Simulation summary

Calculations on the second intermediate in the aqueous cleavage of the Si-N bond of Si(OH)F2-NHSiH3 (a cluster model of silicon nitride) by F⁻ with NH4⁺ (3 further explicit waters, etchant at 1 mol/L, its parts already together, associative path; at this point: adduct) with B3LYP-D4/C-PCM yield a Si(central)–N(leaving) bond length of 1.962 Å. Calculations on the transition state of the gas-phase ligand exchange Mo(N(CH3)2)4 + SiH2I2 → Mo(N(CH3)2)3I + SiH2IN(CH3)2 (singlet path, step 2 of 2) with ωB97X-D3(BJ) yield an imaginary frequency magnitude of 72 cm⁻¹ and a net charge of the first reactant fragment from Hirshfeld population analysis of 0.21 e.